First-principles data

1. a-In-Zn-O (cation ratio In:Zn = 5:1), In atom (bonded to 5 O at 1.99 to 2.23 Å), quenched structure 2, no defects: r2SCAN with semicore states (remark: such values missed their lab check, which had only other elements; a learned potential made the glass) quadrupole coupling constant C_Q of ¹¹⁵In -128 MHz
2. In-Ga-Zn oxide (amorphous, 1:2:1 metal atomic ratio), In atom (bonded to 6 O at 2.06 to 2.42 Å), quenched structure 4, no defects: r2SCAN with semicore states (remark: such values missed their lab check, which had only other elements; a learned potential made the glass) quadrupole coupling constant C_Q of ¹¹⁵In 221 MHz
3. amorphous InGaZnO4 cooled from the melt at 3 K/ps, In atom (bonded to 6 O; to 5 O without the defect; 2.80 Å from the defect) at interstitial H (charge -1; as a hydroxyl; nearest metals Ga at 2.4 Å, Ga at 2.5 Å, Zn at 2.5 Å, Ga at 2.8 Å and In at 2.8 Å): DFT-r2SCAN (remark: such values missed their lab check, which had only other elements; a learned potential made the glass; the structure isn't a minimum in HSE06; metals trap two of the electrons, and in HSE06 such forms are almost never as stable as charge +1; includes a lasting rearrangement of the glass) quadrupole coupling constant C_Q of ¹¹⁵In 99 MHz, asymmetry parameter of the nuclear quadrupole interaction 0.67
4. amorphous In-Ga-Zn oxide (In:Ga:Zn = 4:1:1), In atom (with a share of the trapped electrons; neighbours O at 2.15, 2.15, 2.22 and 2.30 Å; nearest metal In at 2.98 Å; 1.91 Å from the defect) at an O vacancy (charge 0; the missing O was bonded to 4 In; nearest metals In at 1.7 Å, In at 1.9 Å, In at 2.4 Å, In at 2.7 Å and In at 3.5 Å): DFT-r2SCAN (remark: such values missed their lab check, which had only other elements; a learned potential made the glass) quadrupole coupling constant C_Q of ¹¹⁵In 295 MHz, asymmetry parameter of the nuclear quadrupole interaction 0.49
5. In-Ga-Zn oxide (amorphous, 2:1:2 metal atomic ratio), In atom (bonded to 6 O at 2.10 to 2.46 Å), quenched structure 2, no defects: HSE06 on r2SCAN geometries (remark: such values missed their lab check, which had only other elements; a learned potential made the glass) quadrupole coupling constant C_Q of ¹¹⁵In 291 MHz
6. In-Ga-Zn oxide (amorphous, 2:1:1 metal atomic ratio), In atom (bonded to 5 O and 1 H; to 6 O without the defect; 2.18 Å from the defect) at an O vacancy holding one H (charge +1; as H on metal; the missing O was bonded to 3 In and 1 Zn; nearest metals In at 1.9 Å, In at 2.2 Å, In at 2.3 Å, Ga at 3.5 Å and Zn at 3.5 Å): DFT-r2SCAN (remark: such values missed their lab check, which had only other elements; a learned potential made the glass; includes a lasting rearrangement of the glass) quadrupole coupling constant C_Q of ¹¹⁵In 117 MHz, asymmetry parameter of the nuclear quadrupole interaction 0.51
7. In-Ga-Zn oxide (amorphous, 5:1:6 metal atomic ratio), In atom (bonded to 5 O at 2.08 to 2.31 Å), quenched structure 4, no defects: HSE06 on r2SCAN geometries (remark: such values missed their lab check, which had only other elements; a learned potential made the glass; the sign means little, as η is near 1) quadrupole coupling constant C_Q of ¹¹⁵In -268 MHz
8. In2O3 with an amorphous structure, In atom (bonded to 6 O at 2.11 to 2.36 Å), quenched structure 2, no defects: DFT-r2SCAN (remark: such values missed their lab check, which had only other elements; a learned potential made the glass) quadrupole coupling constant C_Q of ¹¹⁵In -144 MHz, asymmetry parameter of the nuclear quadrupole interaction 0.57
9. In-Ga-Zn oxide (amorphous, 5:1:3 metal atomic ratio), In atom (with a share of the trapped electrons; neighbours O at 2.08, 2.10 and 2.20 Å; nearest metal Zn at 2.64 Å; 3.13 Å from the defect) at interstitial H (charge -1; as a hydroxyl; nearest metals Ga at 2.4 Å, Ga at 2.5 Å, In at 2.6 Å, Zn at 3.0 Å and In at 3.1 Å): DFT-r2SCAN (remark: such values missed their lab check, which had only other elements; a learned potential made the glass; it may ionize in a larger cell; metals trap two of the electrons, and in HSE06 such forms are almost never as stable as charge +1; includes a lasting rearrangement of the glass) quadrupole coupling constant C_Q of ¹¹⁵In 243 MHz, asymmetry parameter of the nuclear quadrupole interaction 0.59
10. In-Ga-Zn oxide (amorphous, 2:2:1 metal atomic ratio), In atom (bonded to 6 O; 2.46 Å from the defect) at interstitial H (charge +1; as a hydroxyl; nearest metals Ga at 2.4 Å, In at 2.5 Å, Ga at 2.5 Å, Zn at 2.6 Å and Ga at 2.9 Å): LAK on r2SCAN geometries (remark: such values missed their lab check, which had only other elements; a learned potential made the glass) quadrupole coupling constant C_Q of ¹¹⁵In -193 MHz
11. In-Ga-Zn oxide (amorphous, 3:1:2 metal atomic ratio), In atom (bonded to 5 O; 3.76 Å from the defect) at interstitial H (charge +1; as a hydroxyl; nearest metals In at 2.6 Å, In at 2.6 Å, In at 2.7 Å, In at 3.1 Å and In at 3.3 Å): LAK on r2SCAN geometries (remark: such values missed their lab check, which had only other elements; a learned potential made the glass; the sign means little, as η is near 1) quadrupole coupling constant C_Q of ¹¹⁵In -115 MHz
12. a-In-Ga-O (cation ratio In:Ga = 3:1), In atom (bonded to 5 O; 2.47 Å from the defect) at an O vacancy (charge +2; the missing O was bonded to 3 In; nearest metals In at 2.3 Å, In at 2.4 Å, In at 2.5 Å, In at 2.8 Å and Ga at 3.7 Å): LAK on r2SCAN geometries (remark: such values missed their lab check, which had only other elements; a learned potential made the glass) quadrupole coupling constant C_Q of ¹¹⁵In 190 MHz
13. In-Ga-Zn oxide (amorphous, 4:2:3 metal atomic ratio), In atom (bonded to 5 O at 2.04 to 2.23 Å), quenched structure 5, no defects: DFT-r2SCAN (remark: such values missed their lab check, which had only other elements; a learned potential made the glass) quadrupole coupling constant C_Q of ¹¹⁵In 170 MHz, asymmetry parameter of the nuclear quadrupole interaction 0.83
14. amorphous In-Ga-Zn oxide (In:Ga:Zn = 1:1:2), In atom (bonded to 6 O; 3.62 Å from the defect) at an O vacancy (charge 0; the missing O was bonded to 1 Ga and 3 Zn; nearest metals Ga at 1.4 Å, Zn at 1.7 Å, Zn at 2.0 Å, Zn at 2.2 Å and In at 2.9 Å): HSE06 on r2SCAN geometries (remark: such values missed their lab check, which had only other elements; a learned potential made the glass) quadrupole coupling constant C_Q of ¹¹⁵In 340 MHz
15. a-In-Zn-O (cation ratio In:Zn = 1:3), In atom (bonded to 6 O; to 5 O without the defect; 2.72 Å from the defect) at an O vacancy (charge +2; the missing O was bonded to 2 In and 1 Zn; nearest metals In at 2.3 Å, Zn at 2.3 Å, In at 2.7 Å, Zn at 2.8 Å and Zn at 2.9 Å): DFT-r2SCAN (remark: such values missed their lab check, which had only other elements; a learned potential made the glass; the sign means little, as η is near 1) quadrupole coupling constant C_Q of ¹¹⁵In 261 MHz, asymmetry parameter of the nuclear quadrupole interaction 0.95
16. a-In-Ga-O (cation ratio In:Ga = 2:1), In atom (bonded to 7 O at 2.06 to 2.44 Å), quenched structure 2, no defects: HSE06 on r2SCAN geometries (remark: such values missed their lab check, which had only other elements; a learned potential made the glass) quadrupole coupling constant C_Q of ¹¹⁵In -290 MHz